DFT results

Nb$_{4}$V$_{2}$Si$_{5}$ in Ibam, geometry optimized at the r²SCAN level, axis convention c < a < b; PBEsol + Boltzmann transport with a constant mean free path (remark: the same calculation in r2SCAN missed its lab check); apparent carrier density 1/(e·abs(⟨R$_{H}$⟩)) at 295 K 2.72 ×10²² cm⁻³; Hall mobility μ$_{H}$ at 295 K per nanometer of mean free path 1.15 cm² V⁻¹ s⁻¹
Mo-doped coincidence interface between Ru(0001) and Ti(0001), 1 solute per 1.01 nm², 16:13 surface unit cell match, twist angle 13.9°, Ti strain 2.2% and 2.2%; DFT-r2SCAN (remark: not checked against measurements; an idealized interface, with no sites tried inside the Ti); energy change on moving the solute from a substitutional site in bulk Ru to the most stable segregation site -0.12 eV